First-principles data

HSE06 ΔSCF gives a Si atom (bonded to 1 O at 1.64 Å, 1 H at 1.65 Å and 2 Si at 2.33 to 2.35 Å; bonded to the added H; 2.8 Å into the Si from the interface) at an O vacancy with added H (charge +1; 1.3 Å into the Si from the interface) in a stack of atomistic model 2 of SiO2 on the (001) surface of silicon (remark: atoms' shifts narrowly missed their lab check; one small model of the interface; the frozen core made Si's shifts 12% too large in test molecules) a core-level Si 2p binding-energy shift (relative to the mean line inside the Si without the defect) of 2.19 eV.

HSE06 ΔSCF on r2SCAN geometries predicts that B on Si's site in Si2N2O [Cmc21] (charge -1, atom: Si with 1 O at 1.63 Å and 3 N at 1.71 to 1.74 Å, 2.8 Å from the defect) (remark: such values missed their lab check; the frozen core may make Si's shifts 10 to 20% too large) has a core-level Si 2p binding-energy shift (relative to the perfect crystal) of -0.89 eV.